[DFT-r2SCAN] hexagonal Ga3Nb2Ti3 [P6_3/mcm]: ΔH_f = -0.42 eV per atom
[r2SCAN+rVV10] trigonal ordered In0.5Al0.5N [P3m1]: net spin moment = 0.00 μ_B/atom
[DFT-r2SCAN] monoclinic Al2GeMn2(2 0 1) slab [C2/m]: surface energy γ = 1.33 J/m²
[DFT-HSE06] orthorhombic Bi4O12Zr3 [Ccc2]: volume = 15.1 Å³ per atom
[the study of a defect (r2SCAN+rVV10, against HSE06's band edges)] C6N4S2Cl2 [P21/c], P on S's site: ΔH_f of the defect at E_F = E_VBM + E_g/2 in its most favorable growth limit = 2.99 eV
[the RPA on parting layers (on PBEsol's orbitals, with r2SCAN+rVV10's spacing and relaxation)] NaSnP [P63mc]: exfoliation energy in the random phase approximation = 64.8 meV Å⁻²
[r2SCAN+rVV10] elpasolite Cs2F6GaK: ΔH_f = -3.15 eV per atom
[DFT (LDA)] cubic Pb31Se32V [Pm-3m]: volume = 27.2 Å³ per atom
[DFT-r2SCAN] orthorhombic AcO4Ta [Cmc2_1]: K_0 = 147 GPa
[DFT-r2SCAN] orthorhombic O5Sc2Ti(1 1 0) slab [Cmc2_1]: surface energy γ = 0.91 J/m²
[r2SCAN+rVV10] tetragonal ordered CdTe0.5Se0.25S0.25(1 1 0) slab [I-42m]: surface energy γ = 0.41 J/m²
[DD-RSH-CAM, as a correction to r2SCAN+rVV10] tetragonal Ga2Se2Te(1 1 0) slab [I4_1md]: ionization energy (IE) calculated with the DD-RSH-CAM hybrid functional = 5.94 eV, depth of the DD-RSH-CAM conduction band minimum below the vacuum level = 3.15 eV
[DFT-r2SCAN] orthorhombic CuHf3O(1 3 0) slab [Cmcm] (remark: on (130), next to Cu and Hf): E_a(N2* dissociation, r2SCAN) = 1.06 eV
[r2SCAN+rVV10] rhombohedral Bi2Sb6Sn3 [R-3m]: volumetric mass density = 7.40 g/cm^3, E_compound − E_competing phases = 22 meV per atom, cohesive energy = 2.92 eV per atom, total density of states (TDOS) at E_F = 0.20 per eV per atom
[DFT-r2SCAN] hexagonal CCoN2 [P6_3/mmc], He_i defect: binding energy of a single interstitial He atom = -1.43 eV, ΔV_rel(He_i) = 6.3 Å³, change in total cell magnetisation on addition of one helium atom = 0.00 μ_B
[DFT-r2SCAN] orthorhombic B4Co2Ti(0 0 1) slab [Immm]: r²SCAN ΔE_ads(O) = -0.271 eV